Simulation summary

With DFT-r2SCAN, we obtain for Cu (fcc) sigma-9 (114)[1-10] symmetric tilt boundary containing Bi (Cu substitutional site, 3.6 Å off the boundary plane, 1 solute/1.08 nm²) (remark: this method missed its lab check) a segregation energy from substitutional solution in bulk copper (negative when the solute is bound) of -0.40 eV.
With DFT-r2SCAN, we obtain for the Cu(111)/bcc Ta(110) CSL heterointerface containing Ir (solute coverage 1 atom per 0.78 nm², 14:10 coincidence cell, 10.2° rotation, Ta strained 3.1% and -2.7%) (remark: not checked against measurements; an idealized interface, with no sites tried inside the Ta) a solute binding energy at the most stable site relative to a substitutional site in bulk Cu, negative if bound of -1.18 eV.
Calculations on Co at the coincidence-site interface formed by Cu(111) and wurtzite-type AlN(0001) with Al termination (A = 0.72 nm² per solute, coincidence lattice of 13:9 surface meshes, azimuthal rotation 13.9°, AlN strained by -2.2% and -2.2%) with DFT-r2SCAN (remark: not checked against measurements; an idealized interface, with no sites tried inside the AlN) yield a solute binding energy at the most stable site relative to a substitutional site in bulk Cu, negative if bound of -0.02 eV.